DFT-HSE06 predicts that Ge (P43212) (remark: doubtful: it includes the strain energy of another functional's geometry) has an E − E(diamond structure) of 170.4 meV/atom.
DFT (LDA) predicts that lonsdaleite (C) (P63/mmc) (started as lonsdaleite) has an E − E(diamond structure) of 25.14 meV/atom.